With PET-OMat-S (machine-learned potential), we obtain for the neutral H interstitial in wurtzite GaN (supercell of 36 atoms, under gallium-rich conditions) a formation energy of 1.49 eV.

With DFT (PBE), we obtain for Ga4AsP3 [P-43m] (remark: doubtful) a mean electronic relative permittivity of 11.60 and a long-wavelength refractive index (mean over directions) of 3.406.

With r2SCAN meta-GGA, we obtain for a neutral Se vacancy (site 6 of 7) in W4SSe7 [P3m1] (36-atom cell) (remark: doubtful) a computed widest gap near the Fermi level of 0.330 eV.

With DFT (PBE), we obtain for Hf3ZrNb4N8 [P-6m2] a density of states within about 0.4 eV of the Fermi level of 0.360 states/eV per atom.

Calculations on ordered Hf0.5Zr0.5Au2 [C2/m] with PET-OMAD-S (machine-learned potential) yield a formation energy of -0.63 eV/atom.

With DFT-LDA, we obtain for a (11-20)-oriented surface of NbSi2C3 [P3m1] (film thickness 6.3 Å) an ionization potential of 4.31 eV.

Calculations on CdZrO3 [R3c] with DFT (PBEsol) yield a formation energy of -2.52 eV/atom.

With DFT (PBEsol), we obtain for Pd2Ga9Pb [P1] (pair arrangement: intermediate) (remark: doubtful) a density of states within about 0.4 eV of the Fermi level of 0.295 states/eV per atom.